rev-vdW-DF2 run on elementary step HCOOH* → CHOH* + O* over Mo(321) in the presence of 1.2 adsorbed PhEt molecules per nm², 1.67 nm² cell, PhEt: ethylbenzene (remark: not checked against measurements) finished: energy of reaction with all species adsorbed separately = -1.16 eV
r2SCAN+rVV10 run on GeSe with an amorphous structure, reaction Ge-Ge + HCl → Ge-Cl + H-Ge of one molecule with one Ge-Ge bond, average of 3 typical bonds (remark: this method missed its lab check on reaction energies; a learned potential made the glass; many such bonds gave no path) finished: energy of reaction from the separated gas molecule and glass, negative when energetically favored = 0.91 eV
RPBE//r2SCAN+rVV10 run on 2×1-reconstructed clean Si(001) surface at +3.0% biaxial in-plane strain, reaction Bi (second layer) + Si (top layer) → Bi (top layer) + Si (second layer) (direct exchange between the top two layers; the two bonded atoms swap places directly, with no adatom or vacancy to help), lateral cell area of 2.51 nm² (remark: not checked against measurements; a bare dimer is flat rather than buckled in some state; its electronic state is in doubt; on this stretched face a flat dimer may be lower) finished: net energy change on reaction, ΔE = -1.14 eV
optB88-vdW//rev-vdW-DF2 run on the reaction Si(CH3)2(OCH(CH2N(CH3)2)(CH3))* → Si(CH3)(OCH(CH2N(CH3)2)(CH3))* + CH3* on Ni(111) (remark: not checked against measurements) finished: energy of reaction with all species adsorbed separately = 0.02 eV
r2SCAN+rVV10//rev-vdW-DF2 run on decomposition of chemisorbed or physisorbed CH₃CH₂CH₂CH₃ to surface-bound CH₃CH₂CH₂CH₂ and H on Al/Ru-terminated RuAl(110) (remark: not checked against measurements; the slab's lower magnetic state isn't used) finished: energy of reaction with all species adsorbed separately = -0.36 eV
r2SCAN+rVV10 run on amorphous SiO_x network with stoichiometry x = 1.75 (represented by Si₄₀O₇₀), reaction Si-Si + NH3 → Si-NH2 + H-Si of one molecule with one Si-Si bond, one bond of length 2.3 Å picked for a low product, attacked Si linked to 3 O and 1 Si, leaving Si linked to 3 O and 1 Si making 110°, 110° and 111° with the bond (remark: this method missed its lab check on reaction energies; the glass is a bond-switching model) finished: energy of reaction from the separated gas molecule and glass, negative when energetically favored = -0.93 eV
RPBE//rev-vdW-DF2 run on the reaction SiH3CH3* → SiH2CH3* + H* on Mo/Si-terminated tetragonal MoSi2(110) (remark: not checked against measurements) finished: energy of reaction with all species adsorbed separately = -0.01 eV
r2SCAN+rVV10//rev-vdW-DF2 run on HCOOH* → CHOH* + O* on acac-precovered Ir(111) (3.1 acac/nm²), 1.61 nm² cell, acac: acetylacetonate (remark: not checked against measurements; the layer rearranges into a lower form than its reference; the layer has a lower arrangement that the search missed; the search may have missed a lower arrangement of the layer) finished: energy of reaction with all species adsorbed separately = 0.96 eV
r2SCAN on r2SCAN+rVV10 geometries run on amorphous ZnSnO3, reaction Sn-O + H2O → Sn-OH + H-O of one molecule with one Sn-O bond, lowest found in a search over such bonds (remark: the same calculation in r2SCAN+rVV10 missed its lab check on reaction energies; a learned potential made the glass; the search is unsure in glasses with a metal; the attacked bond doesn't fully break) finished: energy of reaction from the separated gas molecule and glass, negative when energetically favored = -0.10 eV
r2SCAN+rVV10 run on amorphous SiO₂ with 4.1 OH groups per square nanometer, reaction O-H* + O-Sb(OEt)2* → (O)2Sb(OEt)* + EtOH (later ligand exchange; following O-H* + Sb(OEt)3 → O-Sb(OEt)2* + EtOH; the grafted Sb is bonded to one O of the surface), lateral cell area of 1.45 nm² (remark: not checked against measurements; one patch of a glass that a learned potential made) finished: reaction energy with products at infinite separation = 0.82 eV, E_rxn, adsorbed final state, no desorption = 0.58 eV, E_des of the gaseous product = 0.24 eV
HSE06-D3(BJ)//r2SCAN+rVV10 run on bare rutile SnO2(110), etch step *Sn + *OH + HCl(g) → *Sn-Cl + H2O(g) (HCl turning OH into H2O; once the site has reacted with 1 HCl), 1.29 nm² cell (remark: not checked against measurements; sensitive to the slab's thickness) finished: ΔE (separated reactants → separated products) = 0.97 eV, ΔEr for the most favorable site identified (isolated reactants → isolated products) = 0.02 eV, reaction energy from separated reactants to adsorbed products = -1.13 eV
RPBE//rev-vdW-DF2 run on conversion of Ti(N(CH₃)₂)2Cl₂* to Ti(N(CH₃)₂)Cl₂* + N(CH₃)₂* on the Si/Ti-terminated (0001) facet of Ti₅Si₃ (remark: this method puts whole depositions too far uphill; the program warned about an electronic state) finished: energy of reaction with all species adsorbed separately = -0.80 eV
r2SCAN+rVV10//rev-vdW-DF2 run on the reaction Zr(Cp)* → Zr(cyclo[CCHCHCHCH])* + H* on Al-terminated D023-ZrAl3(110) (remark: this method puts whole depositions too far uphill) finished: energy of reaction with all species adsorbed separately = 0.59 eV
rev-vdW-DF2 run on the reaction TiF4* + SiH3* → TiF3* + SiH3F* on Si/Ti-terminated C54-TiSi2(131) (axes a < b < c) (remark: this method puts whole depositions too far uphill) finished: energy of reaction with all species adsorbed separately = 0.17 eV
PBE0-D3(BJ) on r2SCAN+rVV10 geometries run on amorphous InGaZnO4, reaction Zn-O + CH3OH → Zn-OCH3 + H-O of one molecule with one Zn-O bond, at one 2.01 Å bond picked as typical, with the attacked Zn bonded to 4 O, and the leaving O to 2 Zn and 2 In at angles of 107°, 118° and 127° to the bond (remark: the same calculation in r2SCAN+rVV10 missed its lab check on reaction energies; a learned potential made the glass; other bonds change too; the search is unsure in glasses with a metal; the molecule falls apart with no barrier; includes a lasting rearrangement of the glass) finished: energy of reaction from the separated gas molecule and glass, negative when energetically favored = 1.84 eV
HSE06-D3(BJ)//r2SCAN+rVV10 run on fluorinated monoclinic HfO₂(1̄11) surface at a F coverage of 18.3 nm⁻², ligand transfer F* + SiH4 → H* + SiH3F, which hands H to a top Hf atom (originally bonded to 5 F and 3 O), A = 1.31 nm² per surface cell (remark: not checked against measurements; the product has a lower form; the starting site has a lower form; the surface is metastable, as it has a lower form) finished: ΔE_rxn (separated reactants → separated products) = 1.00 eV, desorption energy (E_des) of the gas-phase product = 0.34 eV